DFT results

Sm2O2Te in I4/mmm was studied in r²SCAN, where its E(VB) − E(VB−1) equals 1.10 eV.
Within r2SCAN+rVV10, YAgSe2 in P3m1, #156 is found to have an E(VB) − E(VB−1) of 0.00 eV.
Within r2SCAN+rVV10, KBr in Pm-3m is found to have an E(VB) − E(VB−1) of 1.08 eV.
Within r²SCAN, BiO2 in Pnna is found to have an E(VB) − E(VB−1) of 0.00 eV.
Sr4Nb2O9 in P1, #1 was studied in r²SCAN, where its E(VB) − E(VB−1) equals 0.05 eV.
Within r²SCAN, CeClF3 in C2/m, #12 is found to have an E(VB) − E(VB−1) of 0.21 eV.
Within r²SCAN, SrYBS4 in P21/m is found to have an E(VB) − E(VB−1) of 0.47 eV.
Within r²SCAN, Rb3KMo2O8 in P-3m1, #164 is found to have an E(VB) − E(VB−1) of 0.00 eV.